Within PET-OMat-S (machine-learned potential), Hf$_{4}$Al$_{2}$CN (space group P$\bar{3}$m1) is found to have a shear modulus (Hill average) of 94.41 GPa, a Young's modulus (Hill average) of 231.8 GPa, an elastic constant C11 of 264.3 GPa, an elastic constant C12 of 66.93 GPa, an elastic constant C13 of 90.87 GPa and an elastic constant C33 of 249.3 GPa.
Measurements on MoN (hexagonal) find a density of 9.18 g/cm³ (theoretical (full) density). Within PBE, MoN (space group P63/mmc) is found to have a lattice constant a of 2.858 Å, a lattice constant c of 11.39 Å, a density of 9.064 g/cm³, a mean distance to the nearest neighbour of 2.164 Å, a shortest distance from Mo to its first shell of neighbours of 2.148 Å and a longest distance from Mo to its first shell of neighbours of 2.211 Å.
Within PBEsol, Hf3Zr3C4 (space group P3m1) is found to have a formation energy of -0.80 eV/atom.
ordered Sn$_{0.5}$Ge$_{0.5}$ (space group P3m1) (+2.4% biaxial strain parallel to (0001)) was studied in PBEsol, where its lattice constant a equals 4.412 Å, its lattice constant c equals 14.05 Å, its density equals 5.366 g/cm³, its mean distance to the nearest neighbour equals 2.631 Å, its shortest distance from Sn to its first shell of neighbours equals 2.652 Å and its longest distance from Sn to its first shell of neighbours equals 2.811 Å.